DFT results

* Mg₂TiO₄ (P4₁22, no. 91): AM05 (remark: doubtful) average electron effective mass 5.19 m_0
* Al3PN2 (Cmc21), -4.5% uniaxial strain along [001]: PBE average electron effective mass 0.37 m_0
* Sr₂ZrSnO₆ (P4/m, no. 83): PBEsol average electron effective mass 0.45 m_0
* RbH₈InN₄ (P4/n, no. 85), -1.5% equibiaxial strain in (001): PBEsol average electron effective mass 0.40 m_0
* ordered BaZr₀.₅Ti₀.₅O₃ (P4/mmm, no. 123): RPBE average electron effective mass 0.73 m_0
* SbI₃, atomically thin sheet: r2SCAN average electron effective mass 0.47 m_0
* ordered MoSe₀.₅Te₁.₅ (P3m1, no. 156): LDA average electron effective mass 0.51 m_0
* BaZrO3 (I4/mcm), -1.5% uniaxial strain along [001], other dimensions held: PBEsol average electron effective mass 0.49 m_0
* CdGe₂I₆ (P3̄m1, no. 164), sheared by +1.5% between the [112̄0] and [11̄00] axes: LDA (remark: doubtful) average electron effective mass 0.54 m_0
* Al₃As₂Sb (P3m1, no. 156), +1.5% biaxial strain in (101̄0), no Poisson relaxation: r2SCAN average electron effective mass 0.12 m_0
* In₅AlP₆ (Cm, no. 8), -1.5% [001] uniaxial strain: r²SCAN+D3(BJ) average electron effective mass 0.11 m_0
* ordered In₀.₄Ga₀.₆P₀.₄As₀.₆ (Imm2, no. 44): LDA (remark: doubtful: the gap is so narrow that the bands may be inverted) average electron effective mass 0.03 m_0